Simulation summary

crystal & symmetry & system & method & remark & electron affinity [eV] & measured \\
\hline
In5GaSe5S & Cm & sheet, 1 layer & LDA & doubtful & 4.52 & - \\
Pb3S2Se & P-3m1 & (11-20) surface, 4.2 Å film & LAK & - & 2.92 & - \\
α-quartz SiO2 & - & (0001) surface plane, d_slab = 16.3 Å & PBE+D3(BJ) & - & 4.49 & SiO2 (amorphous): electron affinity 0.9 eV (298 K) \\
LiBGeO4 & I-4, tetragonal & (100) surface plane, d_slab = 6.8 Å & LDA & - & 4.19 & - \\
PtSiSe2TeS & Cm & sheet, 2 layers & PBE+D3(BJ) & doubtful & 5.25 & - \\
AgBi2S3Br & P2_1/m, monoclinic & (010) surface plane, d_slab = 10.0 Å & rSCAN & - & 4.14 & - \\
Zr3Se2S4 & - & two-dimensional crystal & PBEsol & - & 5.29 & - \\
GeSiN2O & P2_1, monoclinic & (100) surface plane, d_slab = 9.6 Å & PBEsol & - & 3.99 & - \\
BiSb3Se3Te3 & Cm, monoclinic & two-dimensional crystal, 1 monolayer & PBE+D3(BJ) & doubtful & 4.27 & - \\
Ga2S3 & R-3 & (11-20) surface, 12.4 Å film & PBE & doubtful: the cells may differ in a second way, such as a distortion that only some of them made, so their differences needn't come from the stated change & 4.72 & - \\
SiGe & R-3m & (11-20) surface, 5.9 Å film, hydrogen-capped & PBEsol & - & 3.29 & - \\
Sb2Ge3O9 & P6_3/m, hexagonal & two-dimensional crystal, 1 monolayer & HSE06@PBE & - & 1.74 & - \\
ordered Sc0.5Al0.5N & R3m, rhombohedral & (11-20) surface plane, d_slab = 8.1 Å & LDA & - & 2.55 & - \\
ordered CdS0.5Se0.5 & P3m1, trigonal & (11-20) surface plane, d_slab = 8.6 Å & PBEsol+D3(BJ) & - & 4.36 & - \\
tetragonal YOF & P4/nmm, tetragonal & (100) surface plane, d_slab = 7.6 Å & PBEsol & - & 1.31 & - \\
GaTe & R3m, rhombohedral & two-dimensional crystal, 2 monolayers & LDA & doubtful & 4.33 & - \\
ordered In0.5Ga0.5S & R3m, rhombohedral & two-dimensional crystal, 2 monolayers & r2SCAN+D3(BJ) & doubtful & 4.75 & - \\
RbBiO2 & C2/c, monoclinic & (001) surface plane, d_slab = 5.0 Å & r2SCAN+D3(BJ) & - & 1.85 & - \\
Pt3SSe5 & - & P substitutional on S (PS) in a sheet, substitution level 1/4 & LDA & doubtful & 5.49 & - \\
ordered NaCl0.6Br0.4 & C2/m, monoclinic & (100) surface plane, d_slab = 13.6 Å & HSE06@PBE & - & 1.69 & - \\
wurtzite AlAs & P6_3mc, hexagonal & (10-10) surface plane, d_slab = 10.5 Å & PBE+D3(BJ)+SOC & - & 3.76 & AlAs (zincblende, F-43m): electron affinity 3.5 eV (298 K) \\
BiSb3S3Te3 & - & Se substitutional on Te (SeTe) (site 1 of 3) in a sheet, substitution level 1/6 & PBE & doubtful & 4.20 & - \\
InGaSbAs & P3m1 & (11-20) surface, 6.4 Å film & LDA & - & 4.68 & - \\
kawazulite (Bi2Te2Se) & - & two-dimensional crystal, 2 monolayers & vdW-DF2 & - & 4.99 & - \\